compound & space group & system & theory & remark & zirconium-91 principal hyperfine coupling (smallest in magnitude) [MHz] & ⁹¹Zr principal hyperfine coupling constant of intermediate magnitude [MHz] & A(⁹¹Zr) principal value (largest in magnitude) [MHz] \\
\hline
m-zirconium(IV) oxide & - & Ir incorporated on the Zr sublattice (IrZr), charge 0, spin 1/2, about C1 symmetry, nucleus: Zr with 7 O at 2.06 to 2.32 Å, 3.36 Å from the atom with the most spin & HSE & hardly checked against measurements for such a metal; the isotropic part is numerically unsure by about 3 MHz; the isotropic part lacks core polarization & -9.51 & -9.85 & -12.8 \\
ordered Hf$_{0.5}$Zr$_{0.5}$O$_2$ & Pc & complex formed by N incorporated on the O sublattice and Si incorporated on the Hf sublattice (NO–SiHf), polar orthorhombic phase, Hf and Zr in alternate (001) planes, charge +2, spin 1/2, on the O site with 2 Hf and 2 Zr at a mean 2.19 Å, about C1 symmetry, nucleus: Zr with 6 O at 2.00 to 2.17 Å and 1 N at 2.39 Å, 2.39 Å from the atom with the most spin & HSE & the isotropic part is numerically unsure by about 3 MHz; the isotropic part lacks core polarization & 4.37 & 4.61 & 5.41 \\